compound; case; functional; remark; bond cleavage energy at 0 K [eV]
gas-phase dissociation Ru(EtCp)Et(CO)2 → RuEt(CO)2 + EtCp; -; B2GP-PLYP-D3(BJ)//ωB97X-D3(BJ); not checked against measurements; 4.17
gas-phase dissociation TiCp2Me → TiCp2 + CH3; -; ωB97M-V//ωB97X-D3(BJ); not checked against measurements; 2.08
gas-phase CF₃CHF fragmenting into C₂HF₃ and atomic fluorine; parent molecule: 1,2,2,2-tetrafluoroethyl radical; CCSD(T)//ωB97X-D3(BJ); not checked against measurements; 2.85
the gas-phase dissociation GaMe(NMe3) → Ga(NMe3) + CH3; -; B2GP-PLYP-D3(BJ)//ωB97X-D3(BJ); not checked against measurements; 2.59
gas-phase VOCl₂ fragmenting into VOCl and atomic chlorine; -; ωB97M-V//ωB97X-D3(BJ); "not checked against measurements; unsure, as CCSD(T) disagrees"; 3.90
gas-phase dissociation ZnH(SMe) → ZnH + SMe; -; B2GP-PLYP-D3(BJ)//ωB97X-D3(BJ); not checked against measurements; 3.32
gas-phase dissociation HfCl(NMe2)3 → HfCl(NMe2)2 + NMe2; -; B2GP-PLYP-D3(BJ)//ωB97X-D3(BJ); not checked against measurements; 4.30
the gas-phase dissociation OsS3 → OsS2 + S; -; ωB97M-V//ωB97X-D3(BJ); not checked against measurements; 4.68
gas-phase WF₂(OH) fragmenting into WF(OH) and atomic fluorine; -; r2SCAN-D4//ωB97X-D3(BJ); "not checked against measurements; a ground state's spin is unsure"; 5.81
gas-phase InF₂Br fragmenting into InFBr and atomic fluorine; -; ωB97M-V//ωB97X-D3(BJ); not checked against measurements; 4.42
the gas-phase dissociation VCl3I → VCl3 + I; -; B2GP-PLYP-D3(BJ)//ωB97X-D3(BJ); not checked against measurements; 2.17
gas-phase dissociation SnCl2(OMe) → SnCl2 + OCH3; -; CCSD(T)//ωB97X-D3(BJ); not checked against measurements; 1.35
gas-phase Rh(CO)₂(NO) fragmentation yielding Rh(CO)₂ and NO; -; PBE0-D3(BJ)//ωB97X-D3(BJ); not checked against measurements; 1.87
gas-phase GeH₂(PH₃) fragmenting into GeH(PH₃) and atomic hydrogen; -; B2GP-PLYP-D3(BJ)//ωB97X-D3(BJ); not checked against measurements; 2.85
gas-phase dissociation AlH(NMe2)2 → AlH(NMe2) + NMe2; -; B2GP-PLYP-D3(BJ)//ωB97X-D3(BJ); not checked against measurements; 3.91
gas-phase dissociation SbH2Ph → SbHPh + H; -; ωB97M-V//ωB97X-D3(BJ); not checked against measurements; 2.71
gas-phase dissociation HfCpMe2 → HfMe2 + Cp; -; PBE0-D3(BJ)//ωB97X-D3(BJ); "not checked against measurements; the spin-orbit correction may lower a closed shell slightly too much"; 4.43
the gas-phase dissociation SnH2(CO) → SnH(CO) + H; -; PBE0-D3(BJ)//ωB97X-D3(BJ); not checked against measurements; 2.38
the gas-phase dissociation GeCl4(py) → GeCl3(py) + Cl; py: pyridine; B2GP-PLYP-D3(BJ)//ωB97X-D3(BJ); not checked against measurements; 3.30
gas-phase LaF₂ fragmenting into LaF and atomic fluorine; -; r2SCAN-D4//ωB97X-D3(BJ); not checked against measurements; 6.62
gas-phase dissociation MoCp(OH)2 → Mo(OH)2 + Cp; -; B2GP-PLYP-D3(BJ)//ωB97X-D3(BJ); "not checked against measurements; a ground state's spin is unsure"; 3.66
the gas-phase dissociation Mo(MeCp)(CO)2(NO) → Mo(MeCp)(CO)2 + NO; -; r2SCAN-D4//ωB97X-D3(BJ); not checked against measurements; 3.78
gas-phase dissociation AlMe2(dmae) → AlMe2 + dmae; dmae: 2-dimethylaminoethoxo; r2SCAN-D4//ωB97X-D3(BJ); not checked against measurements; 5.41
gas-phase SeCl(NH₂) fragmenting into Se(NH₂) and atomic chlorine; -; ωB97M-V//ωB97X-D3(BJ); not checked against measurements; 2.55
separation of gas-phase Y(OH) into neutral Y and OH fragments; -; CCSD(T)//ωB97X-D3(BJ); "not checked against measurements; an atom's spin-orbit lowering may be too small"; 5.74
gas-phase dissociation GaBr3(thf) → GaBr3 + THF; thf: tetrahydrofuran; r2SCAN-D4//ωB97X-D3(BJ); not checked against measurements; 1.13
gas-phase GeCl₃(NC₄H₈) fragmenting into GeCl₂(NC₄H₈) and atomic chlorine; ligand: pyrrolidino; ωB97M-V//ωB97X-D3(BJ); not checked against measurements; 3.82
gas-phase BiH₃ fragmenting into BiH₂ and atomic hydrogen; -; B2GP-PLYP-D3(BJ)//ωB97X-D3(BJ); not checked against measurements; 2.38
gas-phase dissociation BH2(NMe2) → BH2 + NMe2; -; ωB97M-V//ωB97X-D3(BJ); not checked against measurements; 5.69
gas-phase dissociation SiF2(OiPr) → SiF(OiPr) + F; -; PBE0-D3(BJ)//ωB97X-D3(BJ); not checked against measurements; 4.51
gas-phase dissociation CoCl2(NHMe2) → CoCl(NHMe2) + Cl; -; ωB97M-V//ωB97X-D3(BJ); not checked against measurements; 3.75
gas-phase GeH₃(NH₂) fragmenting into GeH₂(NH₂) and atomic hydrogen; -; CCSD(T)//ωB97X-D3(BJ); not checked against measurements; 3.48